Simulation summary

Compound & Symmetry & Case & Method & Remark & Result \\
\hline
SiO$_2$ on InGaZnO$_4$ (both amorphous, model 2) & - & added W atom (bonded to 6 O at 1.74 to 2.60 Å; 6.7 Å into the amorphous InGaZnO4 from the interface) at W on Ga's site with added H (charge +4; 5.9 Å into the amorphous InGaZnO4 from the interface) in a stack & r2SCAN ΔSCF on HSE06 geometries & atoms' shifts narrowly missed their lab check; one small model of the interface; includes a wider rearrangement of the stack & core-level W 4f7/2 binding energy (from the valence band maximum of amorphous InGaZnO4, calibrated to one measured line) 33.50 eV \\
amorphous Ga2O3 & - & O atom (bonded to 3 Ga at 1.81 to 1.96 Å), defect-free, quenched sample 1 & r2SCAN & such values missed their lab check; a learned potential made the glass & quadrupole coupling C_Q of ¹⁷O 6.06 MHz; field-gradient asymmetry η 0.25 \\
an As dangling bond (backed by one As, one Ga and one In) near the interface of Al2O3 on As-terminated In0.5Ga0.5As(001) & - & 1.4 Å into the In0.5Ga0.5As from interface 2, the lower As-terminated (001) face of In0.5Ga0.5As against Al2O3, total charge 0, reaction: As-H → bare As + H on a nearby anion & r2SCAN + transition-state theory with a kT/h prefactor & one path at one site in one model; not checked against measurements & log10 of the zero-point-corrected forward rate per second (at 125 °C) 5.8; log10 of the zero-point-corrected forward rate per second (at 400 °C) 9.0 \\
amorphous Ta$_2$O$_5$ with 4.7×10¹⁴ OH/cm² & - & MoOCl4 adsorbed, 10 Pa gas pressure, 1.27 nm² cell & transition-state theory on ωB97M-V//r2SCAN+rVV10 & not checked against measurements; includes a surface proton's move; one patch of a glass that a learned potential made; the slab has a lower form & log10 of the equilibrium fractional coverage by the intact molecule, ignoring reactions (250 °C) 0.0 \\
thermal ALD of Ru on Ru(0001) from Ru(tmm)(CO)3, then HCHO & - & doses: 10 Pa for 2 s then 100 Pa for 10 s, with 5 s purges, tmm: trimethylenemethane & a mean-field microkinetic model on optB88-vdW//rev-vdW-DF2 (worse than guessing on published processes) & this model missed its lab check; the model has no sink for the precursor's carbon, so any that stays limits growth; self-limited growth, with solid C favoured & net Ru growth per cycle (200 °C) 0.34 atoms/nm²; net Ru growth per cycle (300 °C) 2.3 atoms/nm² \\
gas-phase electron-impact dissociative ionization Ru(PH$_3$) + e⁻ → Ru⁺ + PH$_3$ + 2e⁻ & - & - & r2SCAN-D4//ωB97X-D3(BJ) & not checked against measurements; a species has a lower, rearranged form; an atom's spin-orbit lowering may be too small & thermochemical threshold energy at 0 K 8.64 eV \\
5-layer stack of MoS2 in AbA CaC BcB CbC BcB stacking & - & registry given bottom first, anions in caps & HSE06 on r2SCAN+rVV10 geometries & not checked against measurements & conduction band minimum relative to the vacuum above (at K) -4.219 eV; share of the conduction band minimum on layer 1 from the bottom 0.00 %; share of the conduction band minimum on layer 2 from the bottom 0.00 %; share of the conduction band minimum on layer 3 from the bottom 50 %; share of the conduction band minimum on layer 4 from the bottom 50 %; share of the conduction band minimum on layer 5 from the bottom 0.00 % \\
α-quartz SiO$_2$ & P3$_2$21 & H–As defect pair (H$_{\mathrm{i}}$–As$_{\mathrm{Si}}$), charge-state-specific ground-state geometry & HSE06 & the pair may not be bound; not checked against measurements & change in formation energy at a hydrostatic volume change of -1.5% (charge -2, Fermi level at the valence band top) 91 meV; change in formation energy at a hydrostatic volume change of +1.5% (charge -2, Fermi level at the valence band top) -99 meV; change in formation energy at -2% biaxial strain in the (001) plane (charge -2, Fermi level at the valence band top) 193 meV; change in formation energy at -1% strain under uniaxial stress along [100] in the most favourable orientation (charge -2, Fermi level at the valence band top) 25 meV; change in formation energy at +1% strain under uniaxial stress along [100] in the most favourable orientation (charge -2, Fermi level at the valence band top) -111 meV \\
gas-phase dissociative ionization e⁻ + Si(nPr)(OMe)3 → Si(OMe)3 + nPr⁺ (rearranged) + 2 e⁻ & - & - & PBE0-D3(BJ)//ωB97X-D3(BJ) & not checked against measurements & thermochemical threshold energy at 0 K 11.02 eV \\
H$_3$PO$_4$-mediated Ge–S bond scission in the GeS$_2$ model cluster GeH$_2$(OH)-SGeH$_3$ in water & - & 1 M etchant, +3 explicit H2O, direct reaction, no adduct formed & LC-ωPBE-D3(BJ)/SMD//B3LYP-D4 & this method missed its lab check & Gibbs energy of the reactant complex relative to the separated reactants (25 °C) 17.5 kJ/mol; Gibbs energy of the transition state relative to the separated reactants (Ge-O forms, Ge-S breaks and 2 H transfers, 25 °C) 85.2 kJ/mol; Gibbs energy of the product complex relative to the separated reactants (25 °C) 32.1 kJ/mol \\
aqueous conversion of [Zn(SO3)(H2O)5] (octahedral, singlet, ligand bound by 1 O) to [Zn(SO3)(H2O)4] (octahedral, singlet, ligand bound by 2 O) & - & balanced by liquid water; ligand, in any protonation state: sulfite & r2SCAN-D4/SMD//B3LYP-D4 with no outer waters & not checked against measurements & standard Gibbs energy change at 25 °C 4.6 kJ/mol \\
the gas-phase reaction HF + cyclo[OSiH2OSiH2OSiH2] → HOSiH2OSiH2OSiH2F & - & second reactant: a molecular model of a siloxane ring of three Si; surface modeled: silica & CCSD(T)//ωB97X-D3(BJ) & not checked against measurements & activation enthalpy at 298 K (from separated reactants, singlet path) 73.8 kJ/mol \\